Within PBEsol, non-polar orthorhombic (Pbcn) Hf0.5Zr0.5O2 with Lu on 12.5% of the cation sites and Nb on 12.5% of the cation sites (stress-free, one quasi-random Hf12Zr12Lu4Nb4O64 cell) (remark: not checked against measurements) is found to have a shortest edge of the pseudocubic cell of 4.942 Å, a middle edge of the pseudocubic cell of 5.205 Å and a longest edge of the pseudocubic cell of 5.714 Å.
Ti-substituted Pbca ZrO2 (antipolar orthorhombic), Ti/(all cations) = 12.5% (fully relaxed Zr28Ti4O64 supercell, one special quasi-random structure) was studied in r2SCAN+rVV10 (remark: not checked against measurements), where its shortest edge of the pseudocubic cell equals 4.989 Å, its middle edge of the pseudocubic cell equals 5.051 Å and its longest edge of the pseudocubic cell equals 5.223 Å.
Within LDA, tetragonal Hf0.5Zr0.5O2:Si (P42/nmc, Si at 12.5% of cations) (fully relaxed Hf14Zr14Si4O64 supercell, one special quasi-random structure) (remark: not checked against measurements; the tetragonal cell is distorted, and is tetragonal only on average) is found to have a shortest edge of the pseudocubic cell of 4.959 Å, a middle edge of the pseudocubic cell of 5.019 Å and a longest edge of the pseudocubic cell of 5.147 Å.
Within r2SCAN, tetragonal (P42/nmc) Hf0.5Zr0.5O2:Ga with Ga at a cation-site fraction of 6.25% and compensating V_O at an O-site fraction of 1.56% (fully relaxed Hf15Zr15Ga2O63 supercell, one special quasi-random structure) (remark: not checked against measurements; the tetragonal cell has distorted in this method) is found to have a shortest edge of the pseudocubic cell of 5.067 Å, a middle edge of the pseudocubic cell of 5.078 Å and a longest edge of the pseudocubic cell of 5.206 Å.